When the entrance-channel complex of the gas-phase ReF₆ + AlH₃ → ReHF₅ + AlH₂F exchange reaction (spin doublet) is calculated with PBE0-D3(BJ)//ωB97X-D3(BJ) (remark: not checked against measurements; strong spin-orbit coupling is left out), the enthalpy relative to the separated reactants at 298 K is -24.0 kJ mol⁻¹. When the product complex of the gas-phase ligand exchange PtH(CH3)(cod) + BH3 → PtH2(cod) + BH2CH3 (singlet; cod: 1,5-cyclooctadiene) is calculated with ωB97M-V//ωB97X-D3(BJ) (remark: not checked against measurements), the enthalpy relative to the separated reactants at 298 K is -140.3 kJ mol⁻¹.